Calculated properties

At the hybrid DFT (HSE06) level, a Br_{Te} center in rhombohedral ScTlTe2 in R-3m, #166 (substitution level 1/14) (remark: doubtful: it includes the strain energy of another functional's geometry) shows a substitution energy of 0.28 eV. At the DFT-PBEsol level, a P_{Te} center in cubic CuSbTe in P213, #198 (substitution level 1/8) shows a substitution energy of 0.41 eV. At the DFT-PBEsol level, Ti substituting for Ta (site 2 of 7) in Ta15Nb in Cmmm (1 in 45) shows a substitution energy of 0.13 eV. At the DFT (LDA) level, Sn substituting for Sb (site 2 of 2) in Ga2PSb in P3m1 (1 in 8) (remark: doubtful) shows a substitution energy of 0.45 eV. At the N12 level, a Sc_{Ti} center in cubic TiRhCu4 in F-43m, #216 (substitution level 1/4) shows a substitution energy of -0.54 eV. According to PET-OMat-S (machine-learned potential), a Fe_{Co} center (site 2 of 2) in hexagonal MoCo6Al in P-6m2, #187 (substitution level 1/18) has a substitution energy of 0.14 eV. According to hybrid DFT (HSE06), a Sc_{Y} center in hcp yttrium in P63/mmc, #194 (substitution level 1/36) has a substitution energy of 0.15 eV. At the hybrid DFT (HSE06) level, a W_{Zr} center in tetragonal YSc2ZrSb2 in I4mm, #107 (substitution level 1/5) shows a substitution energy of 3.47 eV. At the DFT (LDA) level, a Sc_{Ti} center in rhombohedral TiSe2O6 in R3, #146 (substitution level 1/4) (remark: doubtful: it includes the strain energy of another functional's geometry) shows a substitution energy of 0.59 eV. According to MACE-MPA-0 (machine-learned potential), an Ag_{Mg} center (next to 3 Mg, 3 Sn and 8 Y) in rhombohedral Mg3Y4Sn in R-3m, #166 (substitution level 1/12) has a substitution energy of -0.39 eV. According to vdW-DF3-opt2, a Ba_{Rb} center (site 2 of 2) in orthorhombic ordered Cs0.2Rb0.8Br in Immm, #71 (substitution level 1/12) (remark: doubtful: it includes the strain energy of another functional's geometry) has a substitution energy of 0.61 eV. At the r2SCAN+rVV10 level, O substituting for C (site 1 of 5) in SiC in P3m1 (1 in 35) shows a substitution energy of 0.13 eV. According to r2SCAN-L, a Bi_{Pt} center in sudovikovite (platinum diselenide) (substitution level 1/9) (remark: doubtful: it includes the strain energy of another functional's geometry) has a substitution energy of 0.98 eV. At the AM05 level, a Pb_{Al} center in MoSi2-type Au2Al (substitution level 1/9) (remark: doubtful: it includes the strain energy of another functional's geometry) shows a substitution energy of 2.46 eV. At the PET-OMat-S (machine-learned potential) level, Fe substituting for Ga in Ga2S2Te in I41md (1 in 16) shows a substitution energy of 1.50 eV. According to SOGGA, a Pt_{Ag} center in trigonal Sr6AgCu in P-31c, #163 (substitution level 1/4) (remark: doubtful: it includes the strain energy of another functional's geometry) has a substitution energy of -1.49 eV.